Computed values

Crystal	Space group	System	Method	DOS near EF (about ±0.4 eV) [states/eV per atom]
TaNb2C3	Cm	-	DFT (r2SCAN)	0.721
SnSi2	Imma	-	DFT (r2SCAN)	0.104
TiPtGe₂	Pmn2₁, orthorhombic	-	DFT-PBEsol	0.457
Ti2Ta2CN	Cmmm	1 + 1 superlattice	LAK	0.434
Mg₃Sb₂As₄	P4̄3m, cubic	-	DFT (r2SCAN)	0.241
HfZrTaNbSe₈	Pm, monoclinic	2 + 2 superlattice	r2SCAN+D3(BJ)	0.410
CdAg	P6̄m2, hexagonal	1 + 1 superlattice	r2SCAN+D3(BJ)	0.302
TiTaNbC₃	P3m1, trigonal	-	DFT (r2SCAN)	0.304